Calculated properties

We ran PET-OMAD-S (machine-learned potential) on In3Ga2P5 in #119 and found that its volume is 23.2 Å³ per atom.
We ran hybrid DFT (HSE06) on a freestanding sheet of GeP and found that its ionization potential is 6.08 eV.
We ran DFT (PBE) on Ga5AsSb4 in #44 (remark: without LO-TO splitting) and found that its top optical phonon is 234 cm⁻¹.
We ran DFT (PBE) on HfZrSi2O8 in #82 and found that its computed widest gap near the Fermi level is 4.267 eV and its computed gap between filled and empty levels is 4.267 eV.